Within r2SCAN, the (011) surface of Zr36Ni11BiN12 (space group Pm) (no spin) (remark: perhaps lowered by a distortion) is found to have a specific surface energy of 1.49 J/m^2.
Within r2SCAN, the (111) surface of ScAuGe (space group F-43m) (remark: may be polar) is found to have a specific surface energy of 1.42 J/m^2.
B2SO6(60-1) (space group C2, No. 5) was studied in r2SCAN+rVV10 (remark: perhaps lowered by a distortion), where its specific surface energy equals 1.17 J/m^2.
Within r2SCAN, FeCoSb(311) (space group F-43m, No. 216) is found to have a specific surface energy of 1.49 J/m^2.
Within r2SCAN+rVV10, the (211) surface of HfTaOs2 (space group Fm-3m) is found to have a specific surface energy of 2.87 J/m^2.
Within r2SCAN+rVV10, Ni9As8(110) (space group Fm-3m, No. 225) (spin-paired calculation) is found to have a specific surface energy of 1.27 J/m^2.
ScHfVSiO8(310) (space group I-4m2, No. 119) was studied in r2SCAN (remark: may be polar), where its specific surface energy equals 1.14 J/m^2.
TaOBr3(310) (space group P42/mnm, No. 136) was studied in r2SCAN+rVV10, where its specific surface energy equals 0.18 J/m^2.
Fe2NiPt2Al(111) (space group P2/m, No. 10) was studied in r2SCAN, where its specific surface energy equals 1.75 J/m^2.
W2O5(331) (space group C2/c, No. 15) was studied in r2SCAN, where its specific surface energy equals 1.21 J/m^2.
The (10-10) surface of YHfRe3Os (space group P63mc) was studied in r2SCAN, where its specific surface energy equals 2.54 J/m^2.
CuAl2PN4(103) (space group I-4, No. 82) was studied in r2SCAN, where its specific surface energy equals 2.38 J/m^2.
Within r2SCAN, LaCuOS(103) (space group P4/nmm, No. 129) is found to have a specific surface energy of 0.78 J/m^2.
BaMgGeO4(10-11) (space group P63, No. 173) was studied in r2SCAN (remark: perhaps lowered by a distortion), where its specific surface energy equals 1.20 J/m^2.
Ag3SnGe4P6(110) (space group I-42m, No. 121) was studied in r2SCAN (remark: perhaps lowered by a distortion), where its specific surface energy equals 0.88 J/m^2.
Within r2SCAN, Ti3Pt2CuInSn2(021) (space group Imm2, No. 44) (remark: may be polar) is found to have a specific surface energy of 1.80 J/m^2.
Within r2SCAN, BeGa2SiN4(010) (space group Pc, No. 7) is found to have a specific surface energy of 1.61 J/m^2.
RhPb2(100) (space group I4/mcm, No. 140) was studied in r2SCAN, where its specific surface energy equals 0.55 J/m^2.
Within PBEsol, the (0001) surface of NaCaTa2N4 (space group R-3m) is found to have a specific surface energy of 0.96 J/m^2.
Within r2SCAN, bcc Hf(310) (remark: perhaps lowered by a distortion) is found to have a specific surface energy of 1.73 J/m^2.
Within r2SCAN, ReOs3Ir3(0001) (space group R3m, No. 160) is found to have a specific surface energy of 2.17 J/m^2.
The (001) surface of Li8TaO6 (space group P-1) was studied in r2SCAN, where its specific surface energy equals 0.10 J/m^2.
Within r2SCAN, the (111) surface of Ti2Co2GeTe (space group I-42d) (no spin) (remark: may be polar) is found to have a specific surface energy of 1.98 J/m^2.
Ti6Ru6OsAl(20-3) (space group C2/m, No. 12) was studied in r2SCAN, where its specific surface energy equals 2.96 J/m^2.